Computed values

1. RuSe (space group #129): r²SCAN+rVV10 average Bader volume of Ru 17.4 Å³, average Bader volume of Se 23.5 Å³
2. La$_{3}$Ru$_{2}$Sn$_{2}$ (space group #71): r2SCAN ratio of absorption cross-section to particle volume for a small sphere suspended in water at wavelengths of 400 to 700 nm 15 μm²/μm³, ratio of absorption cross-section to particle volume for a small sphere suspended in water at wavelengths of 700 to 1350 nm 6.3 μm²/μm³
3. AuBiPdPt (space group #216): r2SCAN DOS at E$_{F}$ with SOC 0.53 per eV per atom
4. F$_{6}$MgNi (space group #148): r²SCAN+U average Bader charge of Mg 1.81 e, average Bader charge of Ni 1.93 e, average Bader charge of F -0.62 e